| Crystal | Space group | Case | Method | Remark | Result |
|---|---|---|---|---|---|
| Zr2Si | I4/mcm | stoichiometric crystal | RPBE + transition-state theory with r2SCAN vibrations | the same calculation in r2SCAN missed its lab check on diffusion in compounds; a lower path may exist | local Arrhenius slope −k_B ∂ln D/∂(1/T) at 300 °C for net-transport, non-tracer D of Zr within the basal plane 5.07 eV; log10 of the mass-transport (not tracer) diffusion coefficient of Zr in cm²/s at 100 °C in the basal plane -68.6; log10 of the mass-transport (not tracer) diffusion coefficient of Zr in cm²/s at 300 °C in the basal plane -44.6; log10 of the mass-transport (not tracer) diffusion coefficient of Zr in cm²/s at 400 °C in the basal plane -38.0 |
| ZrSi₂ | #63 | 0.2 at% Si above stoichiometry | RPBE + transition-state theory with r2SCAN vibrations | the same calculation in r2SCAN missed its lab check on diffusion in compounds; a lower path may exist | -d ln D/d(1/k_BT) at 300 °C, D being the net-transport (not tracer) diffusivity of Zr along b 4.80 eV; log10 D_Zr (cm²/s) at 100 °C, ∥ b, net transport, not tracer -68.0; log10 D_Zr (cm²/s) at 300 °C, ∥ b, net transport, not tracer -45.3; log10 D_Zr (cm²/s) at 400 °C, ∥ b, net transport, not tracer -39.1 |
| AlZr | #63 | 0.2 at% Zr above stoichiometry | r2SCAN + transition-state theory with r2SCAN vibrations | this method missed its lab check on diffusion in compounds; a lower path may exist | local Arrhenius slope at 300 °C, as an activation energy, of the net-transport (not tracer) diffusivity of Zr in the a direction 2.98 eV; log₁₀(D_a / cm² s⁻¹) for net Zr transport at 100 °C (non-tracer) -44.4; log₁₀(D_a / cm² s⁻¹) for net Zr transport at 300 °C (non-tracer) -30.3; log₁₀(D_a / cm² s⁻¹) for net Zr transport at 400 °C (non-tracer) -26.4; a-axis diffusion prefactor D_0 for net transport of zirconium, not tracer 8e-05 cm²/s; a-axis diffusion activation volume of Zr for net transport, not tracer diffusion 0.61 atomic volumes |
| ZrAl₃ | #139 | off-stoichiometric, +0.2 at.% Zr, Strukturbericht D0_23 | RPBE + transition-state theory with r2SCAN vibrations | the same calculation in r2SCAN missed its lab check on diffusion in compounds; a lower path may exist | local Arrhenius slope −k_B ∂ln D/∂(1/T) at 300 °C for net-transport, non-tracer D of Zr within the basal plane 2.10 eV; log10 of the mass-transport (not tracer) diffusion coefficient of Zr in cm²/s at 100 °C in the basal plane -33.0; log10 of the mass-transport (not tracer) diffusion coefficient of Zr in cm²/s at 300 °C in the basal plane -23.1; log10 of the mass-transport (not tracer) diffusion coefficient of Zr in cm²/s at 400 °C in the basal plane -20.4 |
| ZrSi | #63 | 0.2 at% Zr above stoichiometry | RPBE + transition-state theory with r2SCAN vibrations | the same calculation in r2SCAN missed its lab check on diffusion in compounds; a lower path may exist | -d ln D/d(1/k_BT) at 300 °C, D being the net-transport (not tracer) diffusivity of Zr along b 4.13 eV; log10 D_Zr (cm²/s) at 100 °C, ∥ b, net transport, not tracer -58.6; log10 D_Zr (cm²/s) at 300 °C, ∥ b, net transport, not tracer -39.0; log10 D_Zr (cm²/s) at 400 °C, ∥ b, net transport, not tracer -33.7 |
| AlZr₃ | #221 | 0.2 at% Zr above stoichiometry | RPBE + transition-state theory with r2SCAN vibrations | the same calculation in r2SCAN missed its lab check on diffusion in compounds; leaves out a mechanism that could be faster; a lower path may exist | Arrhenius activation energy of the Zr net-transport diffusion coefficient (not the tracer one) at 300 °C 3.16 eV; base-10 logarithm of the net-transport diffusion coefficient of zirconium, as distinct from its tracer value, in cm²/s at 100 °C -42.3; base-10 logarithm of the net-transport diffusion coefficient of zirconium, as distinct from its tracer value, in cm²/s at 300 °C -27.4; base-10 logarithm of the net-transport diffusion coefficient of zirconium, as distinct from its tracer value, in cm²/s at 400 °C -23.3 |
| Al₃Zr₄ | #191 | 0.2 at% Zr above stoichiometry | PBEsol + transition-state theory with r2SCAN vibrations | the same calculation in r2SCAN missed its lab check on diffusion in compounds; leaves out a mechanism that could be faster; a lower path may exist | Arrhenius activation energy of the c-axis mass-transport diffusion coefficient of Zr (not the tracer coefficient) at 300 °C 3.12 eV; log₁₀ of the c-axis Zr diffusivity for net mass transport (not the tracer diffusivity) in cm²/s at 100 °C -42.2; log₁₀ of the c-axis Zr diffusivity for net mass transport (not the tracer diffusivity) in cm²/s at 300 °C -27.5; log₁₀ of the c-axis Zr diffusivity for net mass transport (not the tracer diffusivity) in cm²/s at 400 °C -23.4 |